Simulation summary

* SnMgAg2Te4 (I-4, No. 82): r²SCAN+rVV10 Ag 4d PDOS per atom integrated over occupied states 9.9, occupied Ag 4d band centre relative to the VBM -3.77 eV, Sn 5s PDOS per atom integrated over occupied states 1.4, occupied Sn 5s band centre relative to the VBM -8.13 eV, Sn 5p PDOS per atom integrated over occupied states 2.2, Te 5s PDOS per atom integrated over occupied states 1.8
* Zn5Ir2 (C2/c, No. 15): r2SCAN meta-GGA mean atoms-in-molecules (AIM) charge on Ir -0.98 e, mean atoms-in-molecules (AIM) charge on Zn 0.39 e